We ran the study of adsorption in HSE06+D4 (starting from r2SCAN's structures) on the (11-1) surface of CoGa5(BO3)6 (space group P-1) and found that its adsorption energy E_ads of NH₃ calculated using HSE06 with the D4 dispersion correction is -2.30 eV.
We ran the study of adsorption in HSE06+D4 (starting from r2SCAN+rVV10's structures) on a (110)-oriented surface of zinc-blende BeTe (slab: large) and found that its adsorption energy E_ads of NH₃ calculated using HSE06 with the D4 dispersion correction is -1.73 eV.
When a (110)-oriented surface of half-Heusler CoHfSb (slab: large) is calculated with the study of adsorption in HSE06+D4 (starting from r2SCAN+rVV10's structures), the adsorption energy E_ads of NH₃ calculated using HSE06 with the D4 dispersion correction is -1.39 eV.
We ran the study of adsorption in HSE06+D4 (starting from r2SCAN's structures) on a (100)-oriented surface of AlO₃Sc (space group C2/m, #12) and found that its adsorption energy E_ads of NH₃ calculated using HSE06 with the D4 dispersion correction is -0.81 eV.